First-principles data

Compound & System & Method & Remark & Result \\
\hline
clean (110) surface of tungsten & reaction C6H5* + H2O → C6H6 + OH* at a full inhibitor layer of C6H6 (bound by C6H6 → C6H5* + ½ H2; 2.7 per nm²), 1.48 nm² of surface per supercell & optB88-vdW//r2SCAN+rVV10 & r2SCAN+rVV10 missed its lab check on layers' densities and losses & ΔE‡ relative to the separated reactants -0.15 eV; energy change of reaction from isolated reactants to adsorbed products -0.78 eV; net reaction energy with reactants and products at infinite separation 0.05 eV; energy of desorption of the volatile product 0.83 eV \\
clean (0001) surface of ruthenium & bis(ethylcyclopentadienyl)ruthenium adsorbed on a full inhibitor layer of p-toluidine (bound by toluidine → C7H8N* + ½ H2; 1.9 per nm²), less one molecule per cell,, 1.57 nm² of surface per supercell & transition-state theory on rev-vdW-DF2//r2SCAN+rVV10 & not checked against measurements; with estimated vibrations & Arrhenius parameter Ea of molecular desorption at 250 °C 2.21 eV; log10 of the molecular desorption rate constant in s⁻¹ at 150 °C -7.8; log10 of the molecular desorption rate constant in s⁻¹ at 250 °C -2.8; log10 of the molecular desorption rate constant in s⁻¹ at 350 °C 0.6 \\
amorphous SiO2 surface bearing 4.1 OH groups per nm² & reaction OH* + Si(OH)(OtBu)3 → C12H27O4Si* + H2O (Si(OH)(OtBu)3 = tris(tert-butoxy)(hydroxy)silane) at a full inhibitor layer of (dimethylamino)trimethylsilane (bound by SiMe3(NMe2) + H* → SiC3H9* + C2H7N; 2.8 per nm²), less one molecule per cell,, 10 Pa gas pressure, 1.45 nm² cell & transition-state theory on r2SCAN+rVV10 & not checked against measurements; one patch of a glass that a learned potential made; the slab has a lower form; with estimated vibrations & log10 of the first-order rate constant for desorption of the gaseous product in s⁻¹ at 250 °C 9.2; log10 of the probability of reaction per gas-surface collision at 250 °C -13.4 \\
clean (110) surface of molybdenum & reaction [C5H13O2Si]* + Ru(tmm)(CO)3 → [C5H13O2Si]Ru(tmm)(CO)2* + CO (Ru(tmm)(CO)3 = tricarbonyl(trimethylenemethane)ruthenium) at a full inhibitor layer of trimethoxy(propyl)silane (bound by Si(nPr)(OMe)3 → SiC5H13O2* + CH2O* + ½ H2; 2.0 per nm²), 10 Pa gas pressure, 1.54 nm² cell & transition-state theory on optB88-vdW//r2SCAN+rVV10 & not checked against measurements; from a constrained structure, not a true saddle; the final products' energy is unknown; with estimated vibrations & log10 of the site-normalised net rate (s⁻¹) at 150 °C, parallel reactions not considered -16.8; log10 of the site-normalised net rate (s⁻¹) at 250 °C, parallel reactions not considered -14.1; log10 of the site-normalised net rate (s⁻¹) at 350 °C, parallel reactions not considered -12.3 \\
amorphous HfO2 surface bearing 6.7 OH groups per nm² & tetrakis(dimethylamido)hafnium adsorbed on a full inhibitor layer of pinacolborane (bound by HBpin + H* → BC6H12O2* + H2; 3.3 per nm²), less one molecule per cell,, 1.19 nm² of surface per supercell & transition-state theory on HSE06-D3(BJ)//r2SCAN+rVV10 & not checked against measurements; one patch of a glass that a learned potential made; with estimated vibrations & Arrhenius parameter Ea of molecular desorption at 250 °C 0.87 eV; log10 of the molecular desorption rate constant in s⁻¹ at 150 °C 8.7; log10 of the molecular desorption rate constant in s⁻¹ at 250 °C 10.7; log10 of the molecular desorption rate constant in s⁻¹ at 350 °C 12.0 \\
product state of O-H* + RuCp2 → O-Ru(C5H5)* + CpH on amorphous TiO2 with 4.1 OH per nm² & reaction Ru(C5H5)* + H2 → RuH* + CpH, 1.46 nm² of surface per supercell & r2SCAN+rVV10 & not checked against measurements; a higher saddle may lie on the way; one patch of a glass that a learned potential made; the reference surface relaxed to a lower form & ΔE‡ relative to the separated reactants 0.95 eV \\
clean TiN(100) & reaction C6H18NSi2* → CH3* + C5H15NSi2* at a full inhibitor layer of hexamethyldisilazane (bound by SiMe3(NHSiMe3) → Si2C6H18N* + ½ H2; 1.7 per nm²), 1.78 nm² of surface per supercell & transition-state theory on rev-vdW-DF2//r2SCAN+rVV10 & r2SCAN+rVV10 missed its lab check on layers' densities and losses; an unconfirmed saddle; the products may lie far above their lowest places; the saddle may be that of another motion; with estimated vibrations & log10(k_−1/s⁻¹) for the reverse step at 250 °C 6.7 \\
amorphous Si3N4 surface with 4.3 NH2 nm⁻² and 4.3 NH nm⁻² & reaction [C9H21NO3Si]H* + HfCl4 → [C9H21NO3Si]HfCl3* + HCl at a full inhibitor layer of (3-aminopropyl)triethoxysilane (bound by APTES → SiC9H22NO3* + H*; 1.7 per nm²), less one molecule per cell,, 10 Pa gas pressure, 1.16 nm² cell & transition-state theory on r2SCAN+rVV10 & not checked against measurements; its edge-sharing tetrahedra may be unusually reactive; no saddle was found; one patch of a glass that a learned potential made; the products lie above the transition state; the slab has a lower form; with estimated vibrations & log10 of the site-normalised net rate (s⁻¹) at 150 °C, parallel reactions not considered -8.7; log10 of the site-normalised net rate (s⁻¹) at 250 °C, parallel reactions not considered -3.9; log10 of the site-normalised net rate (s⁻¹) at 350 °C, parallel reactions not considered -0.6 \\
4H-SiC(0001), with one H on each top Si atom & (cyclopentadienyl)tris(dimethylamido)hafnium adsorbed, 0.98 nm² cell, gas at 10 Pa & transition-state theory on r2SCAN+rVV10 & not checked against measurements; on the hexagonally stacked one of this polytype's two terraces & log10(equilibrium coverage) of the molecularly adsorbed species at 250 °C, as a fraction of sites and with reactions neglected -9.8 \\
pristine NiSi(010) in the Pnma setting, where b is the smallest lattice parameter & reaction HfCp(NMe2)3 → Hf(C5H5)(NMe2)2* + NMe2* (with further changes of bonds; HfCp(NMe2)3 = (cyclopentadienyl)tris(dimethylamido)hafnium), 1.13 nm² of surface per supercell & r2SCAN+rVV10 & this method missed its lab check on barriers; crowded by its periodic images; the slab has a lower form & activation barrier from the adsorbed state 0.14 eV; ΔE‡ relative to the separated reactants -2.18 eV \\
Si(100)(2×1) saturated with one OH/H pair per dimer (all OH on one side of the row) & reaction O-H* + Hf(MeCp)2Me(OMe) → O-Hf(MeCp)2Me* + MeOH (Hf(MeCp)2Me(OMe) = methoxo(methyl)bis(methylcyclopentadienyl)hafnium), 10 Pa gas pressure, 1.18 nm² cell & transition-state theory on ωB97M-V//r2SCAN+rVV10 & r2SCAN+rVV10 missed its lab check on sticking probabilities & Ea(from adsorbed state, 250 °C) in the Arrhenius rate law 0.43 eV; log10 of the rate constant from the adsorbed state in s⁻¹ at 250 °C 7.4; log10(k_−1/s⁻¹) for the reverse step at 250 °C 5.4; log10 of the probability of reaction per gas-surface collision at 250 °C -2.9 \\
bare cubic TaN(100), distorted & reaction HfCl4 → HfCl3* + Cl* at a full inhibitor layer of ethanol (bound by EtOH → C2H5O* + ½ H2; 7.8 per nm²), 10 Pa gas pressure, 1.54 nm² cell & transition-state theory on rev-vdW-DF2//r2SCAN+rVV10 & not checked against measurements; from a constrained structure, not a true saddle; its electronic state is in doubt; the ideal slab's distortion is peculiar to this cell; with estimated vibrations & Ea(from adsorbed state, 250 °C) in the Arrhenius rate law 3.78 eV; log10 of the rate constant from the adsorbed state in s⁻¹ at 250 °C -24.8; log10 of the probability of reaction per gas-surface collision at 250 °C -39.3 \\
amorphous Al2O3 surface bearing 7.2 OH groups per nm² & reaction [C6H6N]* + GaCl3 → Cl* + [C6H6N]GaCl2 at a full inhibitor layer of aniline (bound by aniline + OH* → C6H6N* + H2O; 4.5 per nm²), 1.11 nm² of surface per supercell & HSE06-D3(BJ)//r2SCAN+rVV10 & not checked against measurements; an unconfirmed saddle; one patch of a glass that a learned potential made; the slab has a lower form & ΔE‡ relative to the separated reactants 1.11 eV; activation barrier from the adsorbed state 1.75 eV \\
amorphous MoO3 with 4.1 OH/nm² (model of the native oxide on Mo) & tricarbonyl(trimethylenemethane)ruthenium adsorbed on a full inhibitor layer of butanethiol (bound by BuSH + OH* → C4H9S* + H2O; 4.1 per nm²), less one molecule per cell,, 10 Pa gas pressure, 1.46 nm² cell & transition-state theory on HSE06-D3(BJ)//r2SCAN+rVV10 & not checked against measurements; one patch of a glass that a learned potential made; with estimated vibrations & log10(equilibrium coverage) of the molecularly adsorbed species at 250 °C, as a fraction of sites and with reactions neglected -7.6 \\
bare TiSi2(001) in the C54 phase & methoxo(methyl)bis(methylcyclopentadienyl)hafnium adsorbed, 1.57 nm² of surface per supercell & transition-state theory on r2SCAN+rVV10 & not checked against measurements; a lower, reacted state exists; the slab has a lower form & Arrhenius parameter Ea of molecular desorption at 250 °C 1.72 eV; log10(A_des / s⁻¹) for molecular desorption at 250 °C 21.5; log10 of the molecular desorption rate constant in s⁻¹ at 150 °C 1.0; log10 of the molecular desorption rate constant in s⁻¹ at 250 °C 4.9; log10 of the molecular desorption rate constant in s⁻¹ at 350 °C 7.6; log10 of the molecular desorption rate constant in s⁻¹ at 450 °C 9.5 \\
clean (111) surface of rhodium & reaction Ru(tmm)(CO)3 → C7H5O3Ru* + H* (by C-H scission; Ru(tmm)(CO)3 = tricarbonyl(trimethylenemethane)ruthenium), 0.99 nm² of surface per supercell & RPBE//r2SCAN+rVV10 & r2SCAN+rVV10 missed its lab check on barriers; its electronic state is in doubt; other bonds change too; r2SCAN+rVV10's magnetism here may be an artefact & ΔE‡ relative to the separated reactants -0.26 eV; largest local barrier along the path, from an on-path minimum 0.30 eV \\
hydroxylated rutile SnO2(110), with 4.7 terminal OH and 4.7 bridging OH per nm² & (cyclopentadienyl)tris(dimethylamido)hafnium adsorbed, 1.29 nm² cell & r2SCAN+rVV10 & not checked against measurements; an electron probably moves on adsorption; sensitive to the slab's thickness & E_ads of the molecule (negative = bound) -0.95 eV \\
clean (111) surface of copper & tris(dimethylamino)silane adsorbed on a full inhibitor layer of butanethiol (bound by BuSH → C4H9S* + ½ H2; 6.1 per nm²), 10 Pa gas pressure, 1.48 nm² cell & transition-state theory on rev-vdW-DF2//r2SCAN+rVV10 & not checked against measurements; with estimated vibrations & log10(equilibrium coverage) of the molecularly adsorbed species at 250 °C, as a fraction of sites and with reactions neglected -11.3 \\